Formula & Symmetry & Case & Theory & Remark & Conduction band minimum below the vacuum level [eV] & observed \\
\hline
Cr4O4BrCl3 & - & sheet & PBE+U & doubtful & 4.80 & - \\
α-cristobalite SiO$_{2}$ & - & (001) facet, d$_{slab}$ = 5.2 Å & HSE06@PBE & - & 4.15 & SiO2 (amorphous): electron affinity 0.9 eV (300 K, approximate) \\
tetragonal BeLiAs & P4/nmm & (100) facet, d$_{slab}$ = 7.5 Å & PBE & - & 2.77 & - \\
rhombohedral AlGa$_{2}$InAs$_{4}$ & R3m & (11$\bar{2}$0) facet, d$_{slab}$ = 4.1 Å & AM05 & - & 3.37 & - \\
rhombohedral Sb$_{2}$S$_{3}$ & R$\bar{3}$m & sheet, 1 layer thick & HSEsol & - & 5.07 & - \\
Li2ZrF6 & P-31m & (10-10) surface, 17.2 Å film & PBEsol & - & 2.04 & - \\
zinc-blende SiGe & F$\bar{4}$3m & (110) facet, slab thickness 3.9 Å, H-passivated & optB88-vdW & - & 2.87 & - \\
rhombohedral GaAlO$_{3}$ & R$\bar{3}$ & (0001) facet, d$_{slab}$ = 13.3 Å & PBEsol & - & 2.90 & - \\
WSeTe & - & sheet & PBEsol & doubtful & 3.33 & - \\
orthorhombic ZnMg$_{2}$O$_{3}$ & Immm & (001) facet, d$_{slab}$ = 9.1 Å & HSE06@PBE & - & 2.81 & - \\
ZrHfO$_{4}$ & - & (010) film, thickness ≈ 7 Å, indexed as {100} in the underlying tetragonal cell, Se substituted for the outermost O & PBEsol & - & 4.30 & - \\
4H-SiC & - & (10$\bar{1}$0) facet, slab thickness 5.4 Å, H-passivated & PBEsol+D3(BJ) & - & 1.84 & - \\
trigonal AlGaN$_{2}$ & P3m1 & (11$\bar{2}$0) facet, d$_{slab}$ = 4.8 Å & LDA & - & 4.15 & - \\
monoclinic Sn$_{2}$Ge$_{2}$SeTe$_{3}$ & Cm & (010) facet, d$_{slab}$ = 6.5 Å & PBE & - & 4.15 & - \\
SnSrP & - & (001) film, ca. 9 Å thick, in the ordered crystal's own setting, outermost Sn sites occupied by In & SCAN & - & 4.61 & - \\
rhombohedral CdCl$_{2}$ & R$\bar{3}$m & sheet, 1 layer thick & WC & - & 4.11 & - \\
strontiofluorite (SrF$_{2}$) & - & (110) facet, d$_{slab}$ = 16.3 Å & r2SCAN & - & 0.47 & - \\
tetragonal PbMgO$_{2}$ & P4mm & sheet, 2 ML & HSE06@PBE & doubtful & 2.09 & - \\
TiSiO4 & Cmmm & (010) surface, 6.4 Å film & PBE & - & 6.26 & - \\
α-GeTe & - & (11$\bar{2}$0) facet, d$_{slab}$ = 4.2 Å & PBE & - & 4.07 & GeTe (R3m): electron affinity 4.2 eV (2e+20 carriers per cm³, from Al-Al2O3-GeTe junction, tunnelling) \\
trigonal GaInBAs$_{3}$ & P3m1 & (11$\bar{2}$0) facet, d$_{slab}$ = 3.9 Å & PBE & - & 3.77 & - \\
monoclinic InAlSc$_{4}$N$_{6}$ & C2/m & (010) facet, d$_{slab}$ = 9.4 Å & PBE & - & 2.56 & - \\
As$_{4}$Se$_{5}$S & - & sheet & PBE & - & 3.74 & - \\
hexagonal Y$_{2}$OTe$_{2}$ & P$\bar{6}$m2 & (11$\bar{2}$0) facet, d$_{slab}$ = 8.0 Å & r2SCAN & - & 3.25 & - \\